First-principles data

[r2SCAN+rVV10] α-quartz SiO2(10-10) with 7.6 vicinal silanols per 100 Å², etch step (*O)SiF3 + HF(g) → *OH + SiF4(g) (HF breaking the last Si-O back bond, with a neighbouring group of the surface as the proton's relay; once the site has reacted with 2 HF), 1.31 nm² surface cell (remark: this method missed its lab check on barriers; a higher saddle may lie on the way; other bonds change too; the saddle covers only a later part of the step; the saddle covers only part of the step): reverse barrier (from the adsorbed products) = 0.34 eV
[HSE06-D3(BJ)//r2SCAN+rVV10] clean 2×1 surface of pseudomorphic Si0.5Ge0.5(001) with the Si in-plane lattice parameter (in-plane strain −2.0%), reaction BH3(g) → BH2* + H* (dissociative adsorption; BH2 goes to the Ge atom and H to the Si atom) at the two atoms of one dimer (bare Si and bare Ge), 2.36 nm² surface cell (remark: r2SCAN+rVV10 missed its lab check on barriers; one random arrangement of the alloy; other bonds change too): reverse barrier = 0.20 eV
[rev-vdW-DF2//r2SCAN+rVV10] β-Si3N4(0001) with 6.0 NH2 and 6.0 NH per nm², etch step (*N)SiF3 + SF4(g) → *N(SF3) + SiF4(g) (SF4 breaking the last Si-N back bond; once the site has reacted with 2 HF; the site also has a dative bond), 1.50 nm² cell (remark: r2SCAN+rVV10 missed its lab check on barriers; a higher saddle may lie on the way; other bonds change too; the reference surface relaxed to a lower form; the saddle covers only a later part of the step; the saddle covers only part of the step): reverse barrier (from an intermediate) = 1.09 eV
[ωB97M-V//r2SCAN+rVV10] hydroxylated wurtzite ZnO(0001) with 5.6×10¹⁴ cm⁻² bridging OH groups, reaction O-InEt2* + H2O → O-InEt(OH)* + C2H6 (co-reactant's ligand exchange; following O-H* + InEt3 → O-InEt2* + C2H6; the grafted In is bonded to one O and one OH of the surface), 1.08 nm² surface cell (remark: r2SCAN+rVV10 missed its lab check on barriers; a higher saddle may lie on the way; the barrier may be largely the molecule's release from another site; the polar slab has an unscreened field; the saddle covers only a later part of the step; the saddle covers only part of the step): reverse barrier (from the adsorbed products) = 1.68 eV
[r2SCAN+rVV10] bare (110) face of rutile TiO2, reaction H2 → H* + H* (dissociative adsorption), 1.15 nm² surface cell (remark: this method missed its lab check on barriers; a product with both H on O may be much lower; sensitive to the slab's thickness): reverse barrier = 0.31 eV
[HISS] undercoordinated C atom with three Si neighbours near the interface of 4H-SiC/SiO2 on the polar faces of the 4H-SiC, 0.8 Å into the 4H-SiC from interface 2, the C face, (000-1), of 4H-SiC against SiO2, total charge +1, reaction: C-F → bare C + F in a nearby bond (remark: one path at one site in one model; a doubtful saddle; an unconfirmed saddle; not checked against measurements): reverse barrier = 0.87 eV
[HSE] a Si dangling bond (backed by three O) near the interface of SiO2 on Si(001) (model 4), 3.8 Å into the amorphous SiO2 from interface 1, total charge +1, reaction: Si-H + H on an anion → bare Si + H2 (remark: one path at one site in one model; the bonds that change differ from those named; this method missed its lab check): reverse barrier = 0.81 eV
[RPBE//r2SCAN+rVV10] H-terminated GaN(0001) apart from the reaction site, reaction Zn(C2H5)2(g) + NH2* → NH(ZnC2H5)* + C2H6(g) (exchange with a surface group; the two bonds swap partners) at a surface Ga atom, H coverage of 3/4 monolayer, adjacent Ga-H group, surface supercell of 1.05 nm² (remark: not checked against measurements; a barrierless path may exist; a higher saddle may lie on the way; the saddle covers only a later part of the step; the saddle covers only part of the step; the surface rearranged as it relaxed): reverse barrier (from the adsorbed products) = 0.59 eV
[HSE] near-interface O vacancy in Al2O3/GaN(0001), 1.7 Å into the amorphous Al2O3 from interface 2, the N face, (000-1), of GaN against Al2O3, total charge +1, reaction: H in the O vacancy → the vacancy + H on a nearby anion (remark: one path at one site in one model; an end point may not be fully relaxed; more than one step, with one saddle converged; the path dips below its end; not checked against measurements): reverse barrier = 0.36 eV
[rev-vdW-DF2//r2SCAN+rVV10] otherwise H-terminated Si(001)-(2×1) with nonrebonded SB steps, reaction GaCl3(g) → GaCl2* + Cl* (dissociative adsorption) at two neighbouring atoms of a step's edge (bare Si and bare Si), 4.73 nm² surface cell (remark: r2SCAN+rVV10 missed its lab check on barriers; a barrierless path may exist; a higher saddle may lie on the way; a spin crossing wasn't calculated; the saddle covers only a later part of the step; the saddle covers only part of the step): reverse barrier = 0.43 eV
[HSE06-D3(BJ)//r2SCAN+rVV10] fluorinated m-ZrO2 (-111) surface with 18.0 F per nm², etch step *ZrF4 + HCl(g) → *ZrF4-Cl + H (on 1 O), where Cl is shared with Zr (HCl splitting its H-Cl bond), before the step the site Zr has bonds of 1.97, 1.99 and 2.24 (to O) and 2.02, 2.07, 2.16 and 2.36 Å (to F), 1.33 nm² slab cell (remark: not checked against measurements; a lower path may exist; the product is barely a minimum; the saddle may be that of another motion; the surface is metastable, as it has a lower form): reverse barrier = 0.00 eV
[r²SCAN] oxygen vacancy close to the Ge(001)–GeO2 interface in structural model 2, 1.5 Å into the Ge from interface 1, total charge +1, reaction: Ge-H-Ge → Ge-Ge + H on a nearby anion (remark: one path at one site in one model; the products have a lower arrangement; not checked against measurements): reverse barrier = 1.41 eV, reaction energy (final less initial state) = -0.58 eV
[r2SCAN+rVV10] bare Ge(100), with buckled dimers (p(2×2)), reaction Ti(NMe2)4 → Ti(NMe2)3* + NMe2* (dissociative adsorption), 1.28 nm² cell (remark: this method missed its lab check on barriers; a higher saddle may lie on the way; the saddle covers only a later part of the step; the saddle covers only part of the step): reverse barrier = 0.45 eV
[HSE06-D3(BJ)//r2SCAN+rVV10] H/InN(0001), reaction Al(CH3)3(g) + H* → Al(CH3)2* + CH4(g) (exchange with a surface group; the molecule's C atom bonds to the surface group's H atom, and the rest of the molecule stays on the surface) at a surface In atom, 75% H coverage of the top-layer atoms, lateral cell area 1.30 nm² (remark: not checked against measurements; a carrier lies partly on the slab's underside; its electronic state is in doubt; the barrier may be largely the molecule's release from another site; the product isn't quite the equation's): reverse barrier (from the adsorbed products) = 1.73 eV
[r²SCAN] Si3≡Si• dangling bond near the HfO2/Si(001) interface, 0.6 Å into the Si from interface 1, the upper (001) face of Si against HfO2, total charge 0, reaction: Si-H → bare Si + H on a nearby anion (remark: one path at one site in one model; the end is hardly a minimum; the same calculation in HSE06 missed its lab check): reverse barrier = 0.02 eV, reaction energy (final less initial state) = 0.92 eV
[RPBE//r2SCAN+rVV10] chlorinated (-111)-oriented slab of monoclinic HfO2 with 9.2 × 10¹⁴ chlorine atoms per cm², ligand transfer Cl* + Si(CH3)3(NMe2) → NMe2* + SiCl(CH3)3, which hands NMe2 to a top Hf atom (originally bonded to 4 O and 3 Cl), 1.31 nm² surface cell (remark: r2SCAN+rVV10 missed its lab check on barriers; a far lower form of the product probably exists; a higher saddle may lie on the way; includes the strain of a crowded layer): reverse barrier (from the adsorbed products) = 1.68 eV
[RPBE] SiO2 on Si0.5Ge0.5(001) coherently strained to Si, Si dangling bond (backed by two Si and one Ge, a centre of the Pb family) near the interface, 0.9 Å into the Si0.5Ge0.5 from interface 1, total charge 0, reaction: Si-H → bare Si + H in a nearby bond (remark: one path at one site in one model; more than one step, with one saddle converged; the products have a lower arrangement; the same calculation in HSE06 missed its lab check): reverse barrier = 0.53 eV
[rev-vdW-DF2//r2SCAN+rVV10] hydroxyl-covered α-phase Al2O3(0001), terminal OH 5.1 nm⁻², bridging OH 5.1 nm⁻², etch step *Al + *OH + HCl(g) + H2O(g) → *Al-Cl + H2O(g) + H2O(g) (HCl turning OH into H2O, with H2O as the proton's relay), 1.37 nm² surface cell (remark: not checked against measurements; a higher saddle may lie on the way; the saddle covers only a later part of the step; the saddle covers only part of the step): reverse barrier (from the adsorbed products) = 0.23 eV
[rev-vdW-DF2//r2SCAN+rVV10] clean titanium (0001) surface, reaction Ti(NMe2)4 → Ti(NMe2)3* + NMe2* (dissociative adsorption), 1.19 nm² surface cell (remark: r2SCAN+rVV10 missed its lab check on barriers; a higher saddle may lie on the way; its electronic state is in doubt; r2SCAN+rVV10's magnetism here may be an artefact; the saddle covers only a later part of the step; the saddle covers only part of the step): reverse barrier = -0.01 eV
[RPBE//r2SCAN+rVV10] (2×2) reconstruction of clean GaAs(111)B, reaction SiH4(g) → SiH3* + H* (dissociative adsorption) at two atoms of one trimer (bare As and bare As), 1.66 nm² surface cell (remark: r2SCAN+rVV10 missed its lab check on barriers; a lower path may exist; other bonds change too): reverse barrier = 0.34 eV